ligand-exchange pathway from WO₂Cl₂ + AlH(CH₃)₂ to WH(O)₂Cl + Al(CH₃)₂Cl in the gas phase | ωB97X-D3(BJ) | W-H distance (new bond in the first product) 1.72 Å | W-H Mayer bond order (new bond in the first product) 0.97 | Hirshfeld charge on the W in the first product 0.77 e | Al-Cl distance (new bond in the second product) 2.11 Å | Al-Cl Mayer bond order (new bond in the second product) 1.14 | Hirshfeld charge on the Al in the second product 0.58 e